Formula & Symmetry & Functional & Energy relative to the Cm order with 56% unlike pairs [meV/atom] \\
\hline
monoclinic ordered Mg0.5Zn0.5O & Cm & MACE-MPA-0 (machine-learned potential) & 1.257 \\